InGaZnO4 with an amorphous structure, O atom (of a hydroxyl; neighbours Zn at 1.91 Å (which has 4 O), Ga at 2.13 Å (5 O), In at 2.31 Å (6 O); H at 0.979 Å; 0.98 Å from the defect) at interstitial H (charge +1; as a hydroxyl; nearest metals Zn at 2.2 Å, In at 2.5 Å, In at 2.6 Å, Ga at 2.6 Å and In at 2.7 Å) by LAK on r2SCAN geometries (remark: such values missed their lab check; a learned potential made the glass) => ¹⁷O quadrupole coupling constant (C_Q) -6.14 MHz, EFG asymmetry parameter η 0.59
amorphous In-Ga-Zn oxide (In:Ga:Zn = 2:1:1), O atom (bonded to 3 In and 1 Zn; 3.10 Å from the defect) at interstitial H (charge -1; as H on metal; nearest metals Zn at 1.6 Å, In at 1.8 Å, In at 3.2 Å, In at 3.4 Å and Ga at 3.5 Å) by LAK on r2SCAN geometries (remark: such values missed their lab check; a learned potential made the glass; usually not the lowest form at this charge; includes a lasting rearrangement of the glass) => ¹⁷O quadrupole coupling constant (C_Q) 1.77 MHz
amorphous oxide of In and Zn in the atomic ratio 2:1, O atom (bonded to 4 In at 2.18 to 2.30 Å), quenched structure 1, no defects by LAK on r2SCAN geometries (remark: such values missed their lab check; a learned potential made the glass) => ¹⁷O quadrupole coupling constant (C_Q) -1.71 MHz
amorphous oxide of In and Ga in the atomic ratio 1:1, O atom (bonded to 3 In and 1 Ga at 1.91 to 2.27 Å), quenched structure 2, no defects by DFT-r2SCAN (remark: such values missed their lab check; a learned potential made the glass) => ¹⁷O quadrupole coupling constant (C_Q) -0.95 MHz, EFG asymmetry parameter η 0.42
amorphous In-Ga-Zn oxide (In:Ga:Zn = 4:2:3), O atom (bonded to 2 In and 1 Ga; 3.85 Å from the defect) at an O vacancy (charge 0; the missing O was bonded to 1 In, 1 Ga and 2 Zn; nearest metals Ga at 1.7 Å, Zn at 1.9 Å, Zn at 2.0 Å, In at 2.9 Å and Ga at 3.2 Å) by DFT-r2SCAN (remark: such values missed their lab check; a learned potential made the glass) => ¹⁷O quadrupole coupling constant (C_Q) 6.49 MHz, EFG asymmetry parameter η 0.18
amorphous indium gallium zinc oxide with an atomic ratio of In:Ga:Zn = 3:1:2, O atom (bonded to 2 In and 1 Zn; 3.65 Å from the defect) at interstitial H (charge +1; as a hydroxyl; nearest metals In at 2.6 Å, In at 2.6 Å, In at 2.7 Å, In at 3.1 Å and In at 3.3 Å) by HSE06 on r2SCAN geometries (remark: such values missed their lab check; a learned potential made the glass) => ¹⁷O quadrupole coupling constant (C_Q) 4.94 MHz
amorphous indium gallium zinc oxide with an atomic ratio of In:Ga:Zn = 2:1:2, O atom (bonded to 2 In and 2 Zn; 3.81 Å from the defect) at interstitial H (charge -1; as a hydroxyl; nearest metals Ga at 2.3 Å, In at 2.4 Å, Zn at 2.7 Å, In at 2.7 Å and Zn at 2.8 Å) by HSE06 on r2SCAN geometries (remark: such values missed their lab check; a learned potential made the glass; it may ionize in a larger cell; metals trap two of the electrons, and in HSE06 such forms are almost never as stable as charge +1) => ¹⁷O quadrupole coupling constant (C_Q) 3.32 MHz
amorphous indium gallium zinc oxide with an atomic ratio of In:Ga:Zn = 4:1:1, O atom (bonded to 3 In and 1 Ga; 3.11 Å from the defect) at interstitial H (charge -1; as H on metal; nearest metals In at 1.9 Å, In at 2.2 Å, In at 2.5 Å, In at 2.6 Å and Zn at 3.2 Å) by HSE06 on r2SCAN geometries (remark: such values missed their lab check; a learned potential made the glass; usually not the lowest form at this charge; includes a lasting rearrangement of the glass) => ¹⁷O quadrupole coupling constant (C_Q) -3.09 MHz
amorphous oxide of In and Zn in the atomic ratio 1:3, O atom (bonded to 1 In and 3 Zn; 3.37 Å from the defect) at interstitial H (charge +1; as a hydroxyl; nearest metals Zn at 2.1 Å, Zn at 2.4 Å, In at 2.6 Å, In at 2.7 Å and Zn at 2.7 Å) by DFT-r2SCAN (remark: such values missed their lab check; a learned potential made the glass; includes a lasting rearrangement of the glass) => ¹⁷O quadrupole coupling constant (C_Q) -2.14 MHz, EFG asymmetry parameter η 0.46
amorphous indium gallium zinc oxide with an atomic ratio of In:Ga:Zn = 1:1:2, O atom (bonded to 1 In, 1 Ga and 2 Zn; 2.93 Å from the defect) at an O vacancy holding one H (charge +1; as H on metal; the missing O was bonded to 1 Ga and 2 Zn; nearest metals Ga at 1.8 Å, Zn at 2.0 Å, Zn at 2.5 Å, Zn at 3.5 Å and Zn at 3.7 Å) by DFT-r2SCAN (remark: such values missed their lab check; a learned potential made the glass) => ¹⁷O quadrupole coupling constant (C_Q) 2.35 MHz, EFG asymmetry parameter η 0.65
amorphous indium gallium zinc oxide with an atomic ratio of In:Ga:Zn = 1:3:2, O atom (bonded to 4 Zn; 3.75 Å from the defect) at interstitial H (charge -1; as a hydroxyl; nearest metals Ga at 2.4 Å, Zn at 2.5 Å, Zn at 2.5 Å, Zn at 2.7 Å and Ga at 2.7 Å) by DFT-r2SCAN (remark: such values missed their lab check; a learned potential made the glass; metals trap two of the electrons, and in HSE06 such forms are almost never as stable as charge +1; includes a lasting rearrangement of the glass) => ¹⁷O quadrupole coupling constant (C_Q) 2.35 MHz, EFG asymmetry parameter η 0.81
In2O3 with an amorphous structure, O atom (bonded to 4 In; 3.65 Å from the defect) at an O vacancy (charge +2; the missing O was bonded to 3 In; nearest metals In at 2.1 Å, In at 2.1 Å, In at 2.3 Å, In at 3.5 Å and In at 3.6 Å) by DFT-r2SCAN (remark: such values missed their lab check; a learned potential made the glass; includes a lasting rearrangement of the glass) => ¹⁷O quadrupole coupling constant (C_Q) -2.06 MHz, EFG asymmetry parameter η 0.76
amorphous indium gallium zinc oxide with an atomic ratio of In:Ga:Zn = 10:1:1, O atom (bonded to 3 In and 1 Zn; 3.28 Å from the defect) at interstitial H (charge +1; as a hydroxyl; nearest metals In at 2.5 Å, In at 2.6 Å, In at 2.7 Å, In at 2.9 Å and In at 3.1 Å) by LAK on r2SCAN geometries (remark: such values missed their lab check; a learned potential made the glass; includes a lasting rearrangement of the glass) => ¹⁷O quadrupole coupling constant (C_Q) 2.90 MHz
amorphous indium gallium zinc oxide with an atomic ratio of In:Ga:Zn = 5:1:6, O atom (bonded to 1 In and 3 Zn; 3.07 Å from the defect) at an O vacancy (charge 0; the missing O was bonded to 1 In, 1 Ga and 2 Zn; nearest metals Ga at 1.5 Å, In at 2.0 Å, Zn at 2.1 Å, Zn at 2.8 Å and Zn at 2.9 Å) by HSE06 on r2SCAN geometries (remark: such values missed their lab check; a learned potential made the glass) => ¹⁷O quadrupole coupling constant (C_Q) 2.33 MHz
amorphous indium gallium zinc oxide with an atomic ratio of In:Ga:Zn = 1:4:1, O atom (bonded to 3 Ga; 3.65 Å from the defect) at interstitial H (charge -1; as a hydroxyl; nearest metals Ga at 2.4 Å, Zn at 2.6 Å, In at 2.8 Å, In at 2.9 Å and Ga at 3.2 Å) by LAK on r2SCAN geometries (remark: such values missed their lab check; a learned potential made the glass; metals trap two of the electrons, and in HSE06 such forms are almost never as stable as charge +1) => ¹⁷O quadrupole coupling constant (C_Q) 3.69 MHz
amorphous In-Ga-Zn oxide (In:Ga:Zn = 5:1:3), O atom (bonded to 2 In and 1 Ga; 3.15 Å from the defect) at an O vacancy holding two H (charge +2; as one H on metal and a hydroxyl; the missing O was bonded to 3 In and 1 Zn; nearest metals In at 2.1 Å, In at 2.1 Å, In at 2.6 Å, Zn at 2.7 Å and In at 3.6 Å) by LAK on r2SCAN geometries (remark: such values missed their lab check; a learned potential made the glass; includes a lasting rearrangement of the glass) => ¹⁷O quadrupole coupling constant (C_Q) 4.76 MHz